N occupying the oxygen site in a-InGaZnO4, at an O site originally bonded to Ga at 1.89 Å, Zn at 2.02 Å, In at 2.18 Å, Fermi level at the conduction band minimum, against ½N2 and ½O2; HSE06 (relaxed in HSE06) (remark: a learned potential made the glass; not checked against measurements, and a related check on crystals missed; one site in one model); formation energy of the defect in the +1 charge state 5.87 eV; formation energy of the defect in the 0 charge state 4.52 eV; formation energy of the defect in the -1 charge state 3.58 eV
N_i at the Σ3 (111)[1-10] STGB in CsCl-type IrAl, one solute atom per 0.62 nm²; RPBE (remark: not checked against measurements); E_seg at the most stable site, relative to a bulk IrAl interstitial site (negative = bound) -2.22 eV
AlN(0001), with NH2 on three in four of the top Al atoms and NH3 on the rest, surface N atom (bonded to 2 H and N; accepting 2 H bonds from N; 1.1 Å above the adsorbate-free surface's top heavy atom) beside reacted XeF2 (split into Xe (with no bond to the surface), F (with no bond to the surface) and F (on Al)), coverage 1.00 per nm²; r2SCAN+rVV10 (remark: the slab has an unscreened polarization field; other products may be lower); shortest N–H bond 1.01 angstrom; max. N-H bond distance 1.02 angstrom; N-N bond distance 1.44 angstrom; shortest HB length rHB (H to acceptor, accepted from N–H) 1.88 angstrom
surface reaction between Al(CH3)3Cl* and RuCl3* giving Al(CH3)2Cl* and Ru(CH3)Cl3* on ruthenium (0001); optB88-vdW//rev-vdW-DF2 (remark: this method puts whole depositions too far uphill; a bond is so stretched that an adsorbate may be little more than its pieces); ΔEr (each adsorbed species calculated separately) 0.03 eV
SiHF* → SiH* + F* on Ru/Si-terminated RuSi(110) with the CsCl structure; RPBE//rev-vdW-DF2 (remark: not checked against measurements); ΔEr (each adsorbed species calculated separately) 0.77 eV
bare Mo(110), iodoethane adsorbed, 1.12 nm² cell; rev-vdW-DF2//r2SCAN+rVV10 (remark: this method missed its lab check on desorption); molecular ΔE_ads (negative for binding) -1.41 eV
supported molybdenum cluster of 4 atoms on uncovered CoSi2(111) (Si-Co-Si trilayer-terminated), lowest form found, unreacted with the surface; RPBE (remark: the same calculation in r2SCAN+rVV10 missed its lab check; a much lower form may have been missed; rests on an intact structure that is metastable against reacting with the surface; the flat form isn't level); dissociation energy for loss of one atom as an isolated adatom 0.52 eV
the aqueous cleavage of the Ti-N bond of Ti(OH)3-NHTi(OH)3 (a cluster model of the oxidised surface of a nitride of Ti) by HF2⁻ with NH4⁺, 3 further explicit waters, etchant at 1 mol/L, its parts already together, a path on which the metal first binds the new group; r2SCAN-D4/SMD//B3LYP-D4 (remark: this method missed its lab check; the metal has fewer neighbors than in many solids, so may react far more easily than its film; the metal may hold too few waters; ωB97M-V's barriers on metals are below measured ones; forms with a further bridge, which can be much lower, were left out); Gibbs free energy barrier at 25 °C (largest rise from the reactants or any preceding minimum) 23.3 kJ mol⁻¹; lg(k/s⁻¹) per bond from Eyring theory at 25 °C and c(preassociated etchant) = 1 mol/L 8.7
clean (0001) facet of Co, tricarbonyl(trimethylenemethane)ruthenium adsorbed on a full inhibitor layer of ethanol (bound by EtOH → C2H5O* + ½ H2; 5.4 per nm²), less one molecule per cell,, 1.47 nm² cell, gas at 10 Pa; transition-state theory on optB88-vdW//r2SCAN+rVV10 (remark: not checked against measurements; the reference layer relaxed to a lower form; with estimated vibrations); log10 of the equilibrium fractional coverage of the molecular (non-dissociated) precursor state at 250 °C, ignoring its reactions -8.3
the reaction SiHF2* → SiF2* + H* on Co/Si-terminated CoSi(100); harmonic transition-state theory on r2SCAN+rVV10//rev-vdW-DF2 (remark: the same calculation in rev-vdW-DF2 missed its lab check on barriers; a stray imaginary mode, so a lower structure may lie near; no saddle was found on the path; the slab's lower magnetic state isn't used); lg(k_fwd/s⁻¹) at 200 °C 9.8; lg(k_fwd/s⁻¹) at 300 °C 10.6; lg(k_fwd/s⁻¹) at 400 °C 11.2; common logarithm of the rate constant of the back reaction in s⁻¹ per site, at 300 °C and unit coverages 13.1
otherwise clean Si(001)-2×1 with in-plane strain ε∥ = −3.0%, reaction SiH2Cl* → SiHCl* + H* (decomposition of an adsorbed fragment; the group's H moves to a surface Si atom that is two bonds from its site, and its Si atom bonds to a surface Si atom that is two bonds from its site) at the two atoms of one dimer (Si-SiH2Cl and Si-Cl), 2.22 nm² cell; r2SCAN+rVV10 (remark: a state with two lone dangling bonds may have a lower, spin-polarized form); new H-Si bond length in the product 1.49 angstrom; length of the newly formed Si-Si bond in the product 2.38 angstrom
gaseous AsOF3, name: trifluorooxoarsenic; binary-encounter-Bethe (BEB) theory on Hartree-Fock orbitals with an ωB97M-V threshold (remark: not checked against measurements); electron-impact TICS at 15 eV 0.214 Å²; electron-impact TICS at 20 eV 0.806 Å²; electron-impact TICS at 30 eV 2.73 Å²; electron-impact TICS at 50 eV 5.02 Å²; electron-impact TICS at 70 eV 6.03 Å²; electron-impact TICS at 100 eV 6.51 Å²